With DFT-PBEsol, we obtain for orthorhombic Cu4Cd2HfSnS8 in Amm2 (remark: doubtful: it relaxed to a cell whose proportions differ from the given one's by over 8%) an electron effective mass m* of 0.13 m0. Calculations on As substituting for Te (As_Te) in stannite-type Cu2CdSiTe4 (1 of 16 replaced) with hybrid DFT (HSE06) yield a computed largest energy gap near the Fermi level of 1.138 eV and a computed occupied-unoccupied gap of 0.000 eV. With HSE03+SOC, we obtain for a (101) slab of tetragonal IrIn2 in I4/mcm (6.4 Å slab) a DOS within ~0.2 eV of EF of 0.425 states/eV per atom. With r2SCAN+rVV10+SOC, we obtain for Hf substituting for Cu (Hf_Cu) (site 1 of 2) in kesterite CZTSe (1 of 10 replaced) (remark: doubtful: it includes the strain energy of another functional's geometry) a substitutional energy of 0.04 eV. Calculations on a (10-10) slab of trigonal FeCo8Ni3 in P-31m (7.4 Å slab) with DFT (r2SCAN) yield a surface energy of 2.61 J/m2. Calculations on a neutral Co-on-Cu antisite defect (Co_Cu) (next to 8 Al, 5 Cu and 1 Ru) in tetragonal Ru2CoCu2Al5 in P4mm (supercell size: 40 atoms) with DFT (r2SCAN) (remark: doubtful) yield a net spin magnetic moment per cell of 3.32 μB and a largest local magnetic moment (spin contribution) of 1.253 μB. Calculations on the (11-20) surface of KNaCu2Te2 in P-3m1 (11.0 Å film) with PBEsol+D3(BJ) yield a CBM depth below vacuum of 2.91 eV. Calculations on the (001) surface of Co4AgSe8 in F-43m (5.0 Å film) with HSE12 (remark: doubtful: the cells may be in different spin or electronic states, so their differences needn't come from the stated change) yield a work function of 5.46 eV.